| Compound | Case | Theory | top of the slab's occupied states referenced to vacuum before the step [eV] | Position of the initial slab's lowest empty electronic state relative to E_vac [eV] | Position of the slab's highest filled level on the vacuum scale following the reaction and release of any volatile product [eV] | Vacuum-referenced LUMO level of the slab after the step and desorption of any gaseous product [eV] |
|---|---|---|---|---|---|---|
| hydroxylated α-cristobalite SiO2(101) (single silanols, 4.9 OH/nm²) | reaction O-Si(OEt)3* + O → O-Si(OEt)2(OCHMe)* + OH (hydrogen abstraction by a radical; following O-H* + Si(OEt)4 → O-Si(OEt)3* + EtOH; the grafted Si is bonded to one O of the surface), cell area 1.63 nm² | r2SCAN+rVV10 | -7.14 | -1.09 | -4.46 | -1.33 |